DFT-r2SCAN predicts that tetragonal niobium beryllium silicide Nb5BeSi2 (I4/mcm) (spin-orbit: if heavy) has an ω_log (r2SCAN, with any SOC correction) of 20.2 meV, a clean-limit λL (r2SCAN, SOC-corrected where applicable) of 76 nm, a clean-limit coherence length (r2SCAN, with any SOC correction) of 31 nm, a r2SCAN Fermi-surface spread of the superconducting gap Δk, including any spin-orbit correction of 41 % and a λ × mean-squared phonon energy from r2SCAN (SOC correction included, if any) of 460 meV².

DFT-r2SCAN gives monoclinic PtB5P7O26 (P2) a magnetic moment of 0.00 μB per atom.